crystal & space group & case & theory & remark & result \\
\hline
WC & P-6m2 & N trapped at a vacancy of W, N next to 5 W and 1 C, host C displaced off the lattice sites & RPBE on rescaled r²SCAN geometries & not checked against measurements & binding energy of interstitial N to the vacancy (positive if they attract, without zero-point energy) 4.13 eV; binding energy of interstitial N to the vacancy (positive if they attract, with zero-point energy from r2SCAN) 4.19 eV \\
Mo$_{3}$Si & Pm$\bar{3}$n & N bound to the Si vacancy, N coordinated to 4 Mo, one Mo atom shifted from its own site onto the Si sublattice & DFT-r2SCAN & not checked against measurements & binding energy of interstitial N to the vacancy (positive if they attract, without zero-point energy) 2.13 eV; binding energy of interstitial N to the vacancy (positive if they attract, with zero-point energy) 2.14 eV \\
Ag & Fm-3m & N trapped at a vacancy, N next to 5 Ag & RPBE on rescaled r²SCAN geometries & not checked against measurements; a site further from the vacancy may bind it more & binding energy of interstitial N to the vacancy (positive if they attract, without zero-point energy) 0.08 eV; binding energy of interstitial N to the vacancy (positive if they attract, with zero-point energy from r2SCAN) 0.08 eV \\
RuO$_{2}$ & P4$_{2}$/mnm & N bound to the Ru vacancy, N coordinated to 1 O, one O atom shifted from its own site onto the Ru sublattice & PBEsol on rescaled r²SCAN geometries & not checked against measurements; run without spin, though r2SCAN would give the crystal moments & binding energy of interstitial N to the vacancy (positive if they attract, without zero-point energy) 2.72 eV; binding energy of interstitial N to the vacancy (positive if they attract, with zero-point energy from r2SCAN) 2.69 eV \\